{"formula": "PtSSe", "case": "ultrathin sheet", "xc": "DFT-LDA", "ionization potential [eV]": 6.08}
{"formula": "SnCdSe₂", "case": "ultrathin sheet, uniaxially strained by +0.75% along a shortest lattice vector", "xc": "r²SCAN+D3(BJ)", "remark": "doubtful", "ionization potential [eV]": 5.68}